First-principles data

reaction MoH2Cp2* → MoH2(Cp)* + (Cp)* on Mo(321) precovered with 1.8 (Cp) per nm², 1.67 nm² cell
functional: harmonic transition-state theory on rev-vdW-DF2
remark: this method missed its lab check on clean surfaces' barriers; the barrier may be far too high, as the path may not begin at the reactant's lowest pose; any barrier to entering the layer is left out; may be too fast, as any rise to the separated fragments isn't counted
log10 of the reactive sticking coefficient at 300 °C, neglecting site blocking by the layer: 0.0

the reaction Ir(C2H4)2(acac)* → Ir(C2H4)2* + acac* on Ir(211) precovered with 7.7 NH per nm², 1.82 nm² cell, acac: acetylacetonate
functional: harmonic transition-state theory on RPBE//rev-vdW-DF2
remark: the barrier may be far too high, as the path may not begin at the reactant's lowest pose; DFT didn't follow the whole path; may be too fast, as any rise to the separated fragments isn't counted
log10 of the reactive sticking coefficient at 300 °C, neglecting site blocking by the layer: -32.3

reaction Rh(C2H4)2(Cp)* → Rh(C2H4)(Cp)* + C2H4* on Rh(211) precovered with 1.7 (Cp) per nm², 1.78 nm² cell
functional: harmonic transition-state theory on rev-vdW-DF2
remark: this method missed its lab check on clean surfaces' barriers; the layer rearranges into a higher form than its reference, and a lower one may exist; the search may have missed a lower arrangement of the layer; may be too fast, as any rise to the separated fragments isn't counted
log10 of the reactive sticking coefficient at 300 °C, neglecting site blocking by the layer: 0.0

the reaction HCl* → Cl* + H* on Si-terminated NbSi2(10-12) precovered with 13.7 F per nm², 1.53 nm² cell
functional: harmonic transition-state theory on RPBE//rev-vdW-DF2
remark: the surface itself rearranges; the layer rearranges into a higher form than its reference, and a lower one may exist; may include a further rebuilding of the surface; any barrier to entering the layer is left out
log10 of the reactive sticking coefficient at 300 °C, neglecting site blocking by the layer: -8.9

Ru(acac)2(CO)2(ads) → Ru(acac)2(CO)(ads) + CO(ads) on O-precovered Ru(10-15) (5.9 O/nm²), 1.69 nm² cell, acac: acetylacetonate
functional: harmonic transition-state theory on optB88-vdW//rev-vdW-DF2
remark: the same calculation in rev-vdW-DF2 missed its lab check on clean surfaces' barriers; the layer rearranges into a higher form than its reference, and a lower one may exist; the search may have missed a lower arrangement of the layer; any barrier to entering the layer is left out; may be too fast, as any rise to the separated fragments isn't counted
log10 of the reactive sticking coefficient at 300 °C, neglecting site blocking by the layer: 0.0

surface reaction Si2Cl6(ads) → 2 SiCl3(ads) on Si-terminated tetragonal MoSi2(112) with 6.5 Cl per nm² coadsorbed, 1.24 nm² cell
functional: harmonic transition-state theory on RPBE//rev-vdW-DF2
remark: the surface itself rearranges; the layer rearranges into a higher form than its reference, and a lower one may exist; may include a further rebuilding of the surface; a lower path, on which other bonds change too, may exist; may be too fast, as any rise to the separated fragments isn't counted
log10 of the reactive sticking coefficient at 300 °C, neglecting site blocking by the layer: -58.0

the reaction Al(CH3CH(CH2)CH3)3* → Al(CH3CH(CH2)CH3)2* + CH3CH(CH2)CH3* on Al/Ni-terminated NiAl(110) precovered with 1.8 dmap per nm², 1.64 nm² cell, dmap: 1-dimethylamino-2-propoxide
functional: harmonic transition-state theory on optB88-vdW//rev-vdW-DF2
remark: the same calculation in rev-vdW-DF2 missed its lab check on clean surfaces' barriers; the layer rearranges into a higher form than its reference, and a lower one may exist; the search may have missed a lower arrangement of the layer; any barrier to entering the layer is left out; may be too fast, as any rise to the separated fragments isn't counted
log10 of the reactive sticking coefficient at 300 °C, neglecting site blocking by the layer: -5.2

reaction Ti(N(CH3)2)2Cl2* → Ti(N(CH3)2)2Cl* + Cl* on Si-terminated C54-TiSi2(111) precovered with 17.6 Ti per nm², 1.36 nm² cell
functional: harmonic transition-state theory on rev-vdW-DF2
remark: this method missed its lab check on clean surfaces' barriers; the program warned about an electronic state; may be too fast, as any rise to the separated fragments isn't counted
log₁₀ of the surface reaction probability per collision from the gas phase at 300 °C: 0.0

dissociation of adsorbed Ta(CH3)3Cl2 into adsorbed Ta(CH3)2Cl2 and CH3 on Si-terminated TaSi2(10-12) with 6.5 preadsorbed I atoms per nm², 1.53 nm² cell
functional: harmonic transition-state theory on rev-vdW-DF2
remark: this method missed its lab check on clean surfaces' barriers; the surface itself rearranges; the layer rearranges into a higher form than its reference, and a lower one may exist; the search may have missed a lower arrangement of the layer; only an estimate, as no saddle converged; may be too fast, as any rise to the separated fragments isn't counted
log10 of the reactive sticking coefficient at 300 °C, neglecting site blocking by the layer: -18.9

reaction Co(tmeda)Cl2* → Co(tmeda)Cl* + Cl* on Si-terminated CoSi2(111) precovered with 8.1 H per nm², 1.49 nm² cell, tmeda: tetramethylethylenediamine
functional: harmonic transition-state theory on RPBE//rev-vdW-DF2
remark: the layer has a lower arrangement that the search missed; the barrier may be far too high, as the path may not begin at the reactant's lowest pose; the barrier may be far too high, as the top wasn't joined to the reactant; no saddle, as the path falls straight to the products; may be too fast, as any rise to the separated fragments isn't counted
log10 of the reactive sticking coefficient at 300 °C, neglecting site blocking by the layer: -8.6

dissociation of adsorbed HI into adsorbed H and I on the Si-terminated (112) surface of tetragonal WSi2 at an initial chlorine coverage of 4.8 atoms/nm², 1.24 nm² cell
functional: harmonic transition-state theory on r2SCAN+rVV10//rev-vdW-DF2
remark: the same calculation in rev-vdW-DF2 missed its lab check on clean surfaces' barriers; any barrier to entering the layer is left out
log10 of the reactive sticking coefficient at 300 °C, neglecting site blocking by the layer: -3.8

reaction ScCp3* → ScCp2* + (Cp)* on Al/Sc-terminated Al3Sc(111) precovered with 10.3 Sc per nm², 2.03 nm² cell
functional: harmonic transition-state theory on r2SCAN+rVV10//rev-vdW-DF2
remark: the same calculation in rev-vdW-DF2 missed its lab check on clean surfaces' barriers; may include the slab's own magnetism; the program warned about an electronic state; only an estimate, as no saddle converged; may be too fast, as any rise to the separated fragments isn't counted
log₁₀ of the surface reaction probability per collision from the gas phase at 300 °C: 0.0

the reaction SiH3Cl* → SiH3* + Cl* on Ni/Si-terminated NiSi(111) precovered with 1.9 Me-amd per nm², 1.54 nm² cell, Me-amd: N,N'-dimethylacetamidinate
functional: harmonic transition-state theory on optB88-vdW//rev-vdW-DF2
remark: the same calculation in rev-vdW-DF2 missed its lab check on clean surfaces' barriers; the saddle has no imaginary mode on a rigid slab; the layer rearranges into a higher form than its reference, and a lower one may exist; the search may have missed a lower arrangement of the layer; a lower path, on which other bonds change too, may exist; the barrier may be too low, as DFT didn't follow the whole path; getting through the layer probably has a higher barrier
log10 of the reactive sticking coefficient at 300 °C, neglecting site blocking by the layer: -3.8

SiCl2* dissociation into SiCl* and Cl* on Si-terminated Mo3Si(110) with 8.9 preadsorbed C atoms per nm², 1.35 nm² cell
functional: harmonic transition-state theory on optB88-vdW//rev-vdW-DF2
remark: the same calculation in rev-vdW-DF2 missed its lab check on clean surfaces' barriers; the saddle has no imaginary mode on a rigid slab; the surface itself rearranges; may include a further rebuilding of the surface; any barrier to entering the layer is left out
log10 of the reactive sticking coefficient at 300 °C, neglecting site blocking by the layer: 0.0

Rh(CH2CHCH2)(CO)2* → Rh(CH2CCH2)(CO)2* + H* on the Si-terminated MnP-type RhSi(011) surface (b < a < c setting) with 12.6 Si nm⁻² preadsorbed, 1.58 nm² cell
functional: harmonic transition-state theory on optB88-vdW//rev-vdW-DF2
remark: the same calculation in rev-vdW-DF2 missed its lab check on clean surfaces' barriers; the barrier may be too high, as the path starts above the reactants' lowest state; the search may have missed a lower arrangement of the layer; may be too fast, as any rise to the separated fragments isn't counted
log₁₀ of the surface reaction probability per collision from the gas phase at 300 °C: -4.0

reaction CO* → C* + O* on Al/Co-terminated CoAl(110) precovered with 6.6 O per nm², 0.91 nm² cell
functional: harmonic transition-state theory on rev-vdW-DF2
remark: this method missed its lab check on clean surfaces' barriers; any barrier to entering the layer is left out
log10 of the reactive sticking coefficient at 300 °C, neglecting site blocking by the layer: 0.0

reaction Ni(CH2CHCH2)(Cp)* → Ni(Cp)* + CH2CHCH2* on Ni-terminated δ-Ni2Si(100) (axes b < a < c) precovered with 2.9 N(CH3)2 per nm², 1.05 nm² cell
functional: harmonic transition-state theory on r2SCAN+rVV10//rev-vdW-DF2
remark: the same calculation in rev-vdW-DF2 missed its lab check on clean surfaces' barriers; the surface itself rearranges; the layer rearranges into a higher form than its reference, and a lower one may exist; may be too fast, as any rise to the separated fragments isn't counted
log10 of the reactive sticking coefficient at 300 °C, neglecting site blocking by the layer: -0.1

the reaction Ta(CH3)3Cl2* → Ta(CH3)3Cl* + Cl* on Al-terminated Al3Ta(110) precovered with 7.2 Cl per nm², 1.4 nm² cell
functional: harmonic transition-state theory on r2SCAN+rVV10//rev-vdW-DF2
remark: the same calculation in rev-vdW-DF2 missed its lab check on clean surfaces' barriers; the layer has a lower arrangement that the search missed; the barrier may be far too high, as the path may not begin at the reactant's lowest pose; the surface itself rearranges; counts from the reactant's rearranged layer; may include a further rebuilding of the surface; only an estimate, as no saddle converged; may be too fast, as any rise to the separated fragments isn't counted
log10 of the reactive sticking coefficient at 300 °C, neglecting site blocking by the layer: -13.1